BaMo2O6 [C2/m] / r2SCAN / calculated energy band gap: 1.68 eV
HgZn4STe4 [R3m] / PET-OMat-S (machine-learned potential) / bulk modulus: 43 GPa
Mg6Ir2Rh [P-3m1] / PET-OMAD-S (machine-learned potential) / C44: 38.04 GPa / Voigt-Reuss-Hill Poisson ratio ν_VRH: 0.283 / longitudinal acoustic velocity (polycrystalline average): 4.587 km s⁻¹ / isotropic aggregate VS: 2.521 km s⁻¹ / ΘD (elastic): 330.2 K
TaW6, (10-10) film, about 10 Å thick ({541} on the underlying cubic axes), with Nb for the outermost W / r2SCAN / DOS within ~0.2 eV of EF: 0.688 states/eV per atom
YAgZrS4 [Imma], Cl substituting for S (next to 1 Ag, 2 Y and 1 Zr), 1 in 16 / HSE06 (remark: doubtful: it includes the strain energy of another functional's geometry) / substitution energy: -0.08 eV
WAu9Sn2 [R3], long dopant–dopant distance / r2SCAN+D3(BJ)-ATM+SOC / DOS within ~0.4 eV of EF: 0.459 states/eV per atom
Pt2B [P6_3/mmc], bromine substituting for boron, 1/8 substitution / MS-PBEl (remark: doubtful: it includes the strain energy of another functional's geometry) / substitution energy: 5.18 eV
Cu4CoSi2S7 [C2] / PET-OMat-S+D3(BJ) (machine-learned potential) (remark: not the ground state) / V/N: 17.1 Å³/atom
pyrite LiO2, (001)-oriented surface, film 7.2 angstroms in thickness / rev-vdW-DF2 / DOS within ~0.2 eV of EF: 0.979 states/eV per atom
Ta3NbC [C2/m], (110)-oriented surface, film 12.5 angstroms in thickness / vdW-DF3-opt2 (remark: doubtful: it includes the strain energy of another functional's geometry) / surface energy: 3.37 J/m2
Mn3Ge [P6_3/mmc], beryllium substituting for germanium, 16.7% Be doping / PBEsol+DMFT / maximum long-time d-shell magnetic moment in the paramagnetic phase: 1.520 μB / largest instantaneous d-shell magnetic moment: 2.416 μB
MoWIn2O8 [P-1] / r2SCAN-L / net spin moment: 0.16 μ_B/atom
YRhH6 [R-3m], lanthanum substituting for yttrium, 1/8 substitution / HSE06 / calculated widest gap in the density of states around EF: 1.999 eV / calculated gap between the highest occupied and lowest unoccupied levels: 1.999 eV
SnSiS2Te2 [P2_1] / LAK (remark: doubtful: it includes the strain energy of another functional's geometry) / mixing enthalpy with respect to P21/c SiSTe and P21/c SnSTe: -3.508 meV per atom
Rb2ReI6 [Fm-3m] / r2SCAN (remark: not the ground state) / V/N: 42.0 Å³/atom
CdO [P6_3/mmc], (10-11)-oriented surface, film 8.2 angstroms in thickness / PBEsol / ionization energy: 5.98 eV